First-principles data

According to HSE06+BSE, CF5NS2 (P-1) (at 4.5 GPa) has a binding energy of the lowest Q = 0 exciton of 2.894 eV. At the r²SCAN level, MoCr3Al2C2 (P3m1) shows a formation energy from the elements of -0.11 eV/atom. According to PET-OMat-S+D3(BJ) (machine-learned potential), Nb2Sn3S10 (C2/m) (+4.5% shear strain between [010] and [100]) has a strain energy of 4.930 meV atom⁻¹ and a shear stress σs of 1.899 GPa. According to GGA-PBEsol, Ta3Hf2W3 (Immm) (on the lattice of Ta3Nb2W3) has an electronic DOS in a window of about ±0.2 eV centered on the Fermi energy of 1.005 states/eV per atom. At the GGA-PBEsol level, VIr4Pd3 (I4/mmm) shows a bulk elastic modulus of 294 GPa. According to LAK, In3GaN2As2 (Pmm2) (remark: doubtful: it includes the strain energy of another functional's geometry) has a formation energy from the elements of -0.09 eV/atom. At the GGA-PBEsol level, Ti2SnSi3C6 (P1) shows a formation energy from the elements of 0.42 eV/atom. At the HSE12 level, UPt2Si2 (I4/mmm) shows a largest local spin magnetic moment μ_spin of 2.571 μB. In the lab, UPt2Si2 (P4/nmm) shows an ordered moment of 1.67 μB (for U).